r2SCAN gives Ti4ZnGeC2 in P-6m2 a bare Drude plasma energy of 3.50 eV, a smallest eigenvalue of the unscreened plasma frequency tensor of 1.59 eV, an energy of the lowest-lying plasmon of 17.02 eV, a localized surface plasmon resonance quality factor −ε1/ε2 at 633 nm of 0.12, an αs (opaque sample) of 45 % and a T_lum (film thickness 10 nm) of 30 %.